formula, space group, method, tuned short-range Fock exchange fraction α [%], spread Ω of the Wannier function used in the optimal tuning [Å²]
S2Br2, Aea2, an optimally tuned hybrid (PBE-based), 36.9, 4.60
BaPtO3, P6_3mc, an optimally tuned hybrid (PBE-based), 19.9, 1.32
Ca2Ta2O7, P2_1, an optimally tuned hybrid (PBE-based), 27.6, 1.09
Cd2Ge2As3P, C2, an optimally tuned hybrid (PBE-based), 23.0, 3.98
Sn2SeS, P2_1/m, an optimally tuned hybrid (PBE-based), 24.1, 3.10
Cu2Ga2TeS3, C2, an optimally tuned hybrid (PBE-based), 26.4, 0.84
Ca2Sn3O8, C2/m, an optimally tuned hybrid (PBE-based), 26.5, 0.97
Ba2SrZn2P4, C2/m, an optimally tuned hybrid (PBE-based), 20.0, 3.79
Cd2TeSe, P-4m2, an optimally tuned hybrid (PBE-based), 34.3, 3.44
Rb2LiNbS4, Fddd, an optimally tuned hybrid (PBE-based), 30.1, 2.19
Pb2O3, P2_1/c, an optimally tuned hybrid (PBE-based), 16.3, 1.25